Calculated properties

formula, space group, case, functional, remark, result
Hf2SnPbSi4O16, Imm2, -, SevenNet-l3i5 (machine-learned potential), -, bulk modulus 204 GPa
tritantalum pentanitride (001), Cmcm, 5.1 Å thick film, RPBE, doubtful: it includes the strain energy of another functional's geometry, surface energy 1.60 J/m2